formula, case, theory, remark, result
transition state of the gas-phase silylation Ni(Me-amd)2 + Si2H6 → Ni(Me-amd)(SiH3) + SiH3N(C(CH3)(NCH3))(CH3), "singlet path, step 2 of 2; Me-amd: N,N'-dimethylacetamidinate", ωB97X-D3(BJ), spin-contaminated, silicon–nitrogen distance for the bond that the reaction forms 2.29 Å; Si-N MBO (bond formed on reaction) 0.35
second transition state in the aqueous cleavage of the Si-N bond of Si(SiH3)3-NHSiH3 (a cluster model of silicon-rich nitride) by OH⁻, "3 further explicit waters, etchant at 1 mol/L, associative path; at this point: Si-N breaks and H transfer", B3LYP-D4/C-PCM, -, d(Si–N) for the bond to the leaving group 2.102 Å; abs(ν_imag) 936 cm^-1
the third intermediate in the aqueous cleavage of the Si-N bond of SiF3-N(CH3)2 (a cluster model of SiCN) by H3PO4, "3 further explicit waters, etchant at 1 mol/L, associative path; at this point: adduct", B3LYP-D4/C-PCM, -, d(Si–N) for the bond to the leaving group 1.982 Å
the second intermediate in the aqueous cleavage of the Si-N bond of Si(CH3)2(NH2)-NHSiH3 (a cluster model of SiCN) by H2PO4⁻, "3 further explicit waters, etchant at 1 mol/L, associative path; at this point: adduct", B3LYP-D4/C-PCM, -, d(Si–N) for the bond to the leaving group 2.102 Å; length of the new Si-O bond 1.670 Å; angle θ between the newly formed bond and the bond to the leaving group (LG) 84 degrees